formula & space group & system & theory & remark & result \\
\hline
Fe$_{2}$O$_{7}$P$_{2}$ & P2$_{1}$/c, No. 14 & (010) slab, 9.8 Å thick & PBEsol+DMFT & - & theoretical band gap 4.50 eV \\
YAuBi2 & P4/mmm & In substituting for Bi, 1 in 16 & optB88-vdW & doubtful: it includes the strain energy of another functional's geometry & substitution energy -0.30 eV \\
Cd$_{3}$S$_{2}$Te & P6$_{3}$mc, No. 186 & (10$\bar{1}$0) slab, 11.1 Å thick & HSE06 & - & surface energy 0.22 J/m² \\
Cu$_{3}$Pt & Pm$\bar{3}$m, No. 221 & Ru dopant on a Pt site, on 1 of 8 sublattice sites & r²SCAN & - & substitution energy 1.94 eV \\
AlNbO$_{4}$ & P2, No. 3 & P dopant on an O site (site 4 of 6), on 1 of 24 sublattice sites & r²SCAN & doubtful: differences from other cells or methods may come from unequal k-meshes, smearings or other settings & largest spin moment on one atom 0.473 μB \\
FrSeO2F & P21/m & (010) surface, 13.2 Å film & PBEsol & - & surface energy 0.18 J/m² \\
SrPd2InSn & P4/nmm & (100) surface, 7.0 Å film & HSE06 & - & density of states within about 0.2 eV of the Fermi level 0.445 states/eV per atom \\
SrPtZn & Pnma & (010) surface, 6.7 Å film & HSE03+SOC & doubtful: it includes the strain energy of another functional's geometry & surface energy 0.85 J/m² \\